formula & symmetry & case & experiment & method & remark & result \\
\hline
PbIn26N27 & F-43m & - & - & r2SCANh & - & total magnetic moment per atom 0.00 μB per atom \\
O5Sc2Ti & Cmc21, no. 36 & - & - & r2SCAN+rVV10 & - & enthalpy of formation -3.71 eV atom⁻¹ \\
HfO15Pb5Ti4 & Cm, no. 8 & - & - & r2SCAN+U & - & enthalpy of formation -2.60 eV atom⁻¹ \\
Ga3Nd (20-21) surface & P63/mmc, no. 194 & - & - & DFT (r2SCAN) & - & E_vac − E_F 3.93 eV \\
F5ScSr & C2/c, no. 15 & - & - & DD-r2SCANH with spin-orbit coupling & - & calculated E_g 11.44 eV \\
O48Pb15VZr16 (010) surface & P1, no. 1 & - & - & DFT (r2SCAN) & perhaps lowered by a distortion & surface energy per unit area 0.97 J/m^2 \\
ilmenite BiNaO3 & R-3, no. 148 & - & density = 6.5 g/cm³ (given as relative density) & DFT (r2SCAN) & - & density ρ 6.49 g cm⁻³; ΔE vs. competing phases -20 meV per atom; cohesion energy 3.65 eV atom⁻¹ \\
orthorhombic Y2TiO5 & Pnma & - & - & hybrid DFT (HSE06) & - & volume 13.3 Å^3/atom \\
cooperite (PtS) & - & neutral sulfur-site vacancy (V_S) & - & DFT (r2SCAN) & - & M_tot(with vacancy) − M_tot(pristine) 0.00 μ_B \\
AlLa3O6 & Cmc21, no. 36 & - & - & hybrid DFT (HSE06) & - & volume 15.5 Å^3/atom \\
hexagonal Laves phase Be2Fe (10-13) surface & - & - & - & DFT (r2SCAN) & - & surface energy per unit area 2.94 J/m^2 \\
As3Ge2Mg2P & C2, no. 5 & copper in an interstitial position (Cu_i) & - & the study of a defect (r2SCAN, against HSE06's band edges) & - & defect formation energy for a midgap Fermi level, minimized over the allowed atomic chemical potentials 1.41 eV; ΔE_f of the interstitial (E_F at mid-gap, μ of the pure element) 1.14 eV \\
Bi2Mg2Sr & P-3m1, no. 164 & - & - & DFT (r2SCAN) & - & calculated E_g 1.10 eV \\
Cd2Hg2MgTe5 (001) surface & I-4m2, no. 119 & - & - & r2SCAN+rVV10 & - & E_vac − E_CBM (semilocal DFT) 4.49 eV; semilocal ionization energy 5.16 eV \\
MgO2 & Pa-3, no. 205 & nitrogen-on-oxygen substitution (N_O) & - & the study of a defect (r2SCAN, along one configuration coordinate) & - & defect Huang-Rhys factor S 31.2; room-temperature linewidth of the acceptor emission band 0.968 eV \\
La2O5Zr & Pnma, no. 62 & - & - & the study of doping limits (r2SCAN, against HSE06's band edges) & - & n-type doping limit below the CBM 0.64 eV; p-type pinning level E_pin − E_VBM 1.28 eV \\
Be15Cu8Ga8MgTe32 & P-4, no. 81 & - & - & HSEsol & - & total magnetic moment per atom 0.00 μB per atom \\
EuMoO4 & I41/a & - & - & r2SCAN+U & - & calculated E_g 0.00 eV \\
OTi5 (21-1) surface & C2/c, no. 15 & - & - & DFT (r2SCAN) & - & surface energy per unit area 2.29 J/m^2 \\
As8Ge16P24SnZn15 (1-10) surface & P1, no. 1 & - & - & DFT (r2SCAN) & may be polar & surface energy per unit area 0.76 J/m^2 \\
Mg3MoO6 & R3, no. 146 & - & - & r2SCAN+rVV10 & - & volume 10.4 Å^3/atom \\
GaNaTe2 & I-42d, no. 122 & - & - & r2SCAN+rVV10 & - & density ρ 4.39 g cm⁻³; ΔE vs. competing phases 19 meV per atom; cohesion energy 2.98 eV atom⁻¹ \\
GaLaO5Sr2 & Fmmm, no. 69 & - & - & DFT (r2SCAN) & - & bulk modulus 107 GPa \\
AgBiBr4 & P2/c, no. 13 & - & - & hybrid DFT (HSE06) & - & calculated minimum direct band gap 3.00 eV \\
La2Se5Zr & Pnma, no. 62 & - & - & DFT (r2SCAN) & - & density ρ 6.28 g cm⁻³; ΔE vs. competing phases -22 meV per atom; cohesion energy 5.35 eV atom⁻¹ \\
Hf2ZrC2 & C2/m & (010) surface & - & DFT (r2SCAN) & - & surface energy per unit area 2.73 J/m^2 \\
Ru2TaTi & Fm-3m, no. 225 & compare: mixture & - & DFT (LDA) & - & LDA equilibrium volume 14.50 Å^3/atom; E_form calculated within the LDA -0.525 eV atom⁻¹ \\
La3PtSi3 & Imm2 & - & - & DFT (r2SCAN) & the magnetic order is undecided & maximum local moment m_max 0.10 μ_B; saturation magnetic polarisation J_s 0.04 T; unsigned degree of spin polarisation at E_F 23 % \\
Cu3VSe2S2 & Cmm2 & - & - & hybrid DFT (HSE06) & - & calculated minimum direct band gap 2.20 eV; density ρ 4.48 g cm⁻³; ΔE vs. competing phases -1 meV per atom \\
In4Ir2Y5 & Pbam, no. 55 & - & - & DFT (r2SCAN) & - & total magnetic moment per atom 0.00 μB per atom \\
NNb5Si3 (10-10) surface & P63/mcm, no. 193 & - & - & DFT (r2SCAN) & - & surface energy per unit area 2.44 J/m^2 \\
RhTa3 & Pm-3n, no. 223 & - & - & DFT (r2SCAN) & - & volume 17.0 Å^3/atom \\